{"formula": "hexagonal Ta2V3B10", "sg": "P6/mmm, #191", "xc": "PBE", "density [g/cm³]": 8.20, "cohesive energy [eV/atom]": 7.03, "states at Fermi level [per eV per atom]": 0.39}
{"formula": "rhombohedral K2Si2S5", "sg": "R3, #146", "xc": "r2SCAN+rVV10", "formation energy [eV/atom]": -1.11}
{"formula": "rhombohedral Hg3FeSe4", "sg": "R3m, #160", "xc": "r²SCAN", "volume [Å³/atom]": 27.7}
{"formula": "Fr4MnO4F", "sg": "P21/m", "xc": "r2SCAN+U", "remark": "the crystal is unstable", "energy to give off O2 [eV per molecule]": 5.01}
{"formula": "tetragonal CuMnF4", "sg": "I4/mcm, #140", "xc": "r²SCAN", "density [g/cm³]": 4.82, "energy above competing phases [meV/atom]": 11, "cohesive energy [eV/atom]": 4.14}
{"formula": "monoclinic CuCl2", "sg": "Cc, #9", "xc": "r²SCAN", "formation energy [eV/atom]": -0.71, "measured": "CuCl2 (C2/m): formation enthalpy -220 kJ/mol (298 K)"}
{"formula": "tetragonal BaXeF8", "sg": "I-4, #82", "xc": "HSE06", "calculated least direct gap [eV]": 5.15}
{"formula": "rhombohedral Pb2Mg5Se7", "sg": "R-3m, #166", "xc": "r2SCAN+rVV10", "calculated band gap [eV]": 1.52}
{"formula": "triclinic Li4Ni3Fe4O11", "sg": "P1, #1", "xc": "r2SCAN+U", "volume [Å³/atom]": 9.0}
{"formula": "tetragonal NiBe2Si", "sg": "I4/mmm, #139", "xc": "r²SCAN", "magnetic moment [μB/atom]": 0.00}
{"formula": "ScTi3Fe8", "sg": "P3m1", "xc": "r²SCAN", "largest atomic moment [μB]": 2.59, "magnetisation [T]": 0.99, "size of the spin polarisation at Fermi level [%]": 14}
{"formula": "monoclinic Li2MnVO4", "sg": "Pc, #7", "xc": "r2SCAN+U", "formation energy [eV/atom]": -2.29}
{"formula": "Sr2Sn", "sg": "Pnma", "xc": "PBE", "density [g/cm³]": 4.21, "energy above competing phases [meV/atom]": -53, "cohesive energy [eV/atom]": 2.76, "measured": "density 4.29 g/cm³ (NiSiTi type, X-ray diffraction)"}
{"formula": "Li2MnNi4In3", "sg": "R3m", "xc": "r²SCAN", "largest atomic moment [μB]": 3.82, "magnetisation [T]": 0.41, "size of the spin polarisation at Fermi level [%]": 9, "lead of parallel spins over the best other order [meV per magnetic atom]": 12}
{"formula": "Sr2MnGe2", "sg": "Cmcm", "xc": "r²SCAN", "magnetic moment [μB/atom]": 0.00}
{"formula": "tetragonal AgCoF5", "sg": "P4/m, #83", "xc": "r2SCAN+U", "formation energy [eV/atom]": -1.72}